Calculated properties

r2SCAN meta-GGA gives a lithium-on-gallium substitution in wurtzite gallium monoarsenide in P63mc, no. 186 (1/18 substitution) (remark: doubtful) a substitution energy of 1.25 eV.
HSE06 hybrid DFT predicts that V substituting for Hf in HfTi3Al2 in P-3m1 (1 in 6) (remark: doubtful: it includes the strain energy of another functional's geometry) has a substitution energy of 0.38 eV.
r2SCAN meta-GGA gives a chromium-on-mercury substitution in zinc-blende mercury(II) selenide in F-43m, no. 216 (1/16 substitution) a substitution energy of -0.18 eV.
MACE-MPA-0 (machine-learned potential) predicts that a palladium-on-copper substitution (next to 12 Co, 3 Cu and 1 Nb) in Cu2Co8NbTi in Cm, no. 8 (1/6 substitution) has a substitution energy of -0.63 eV.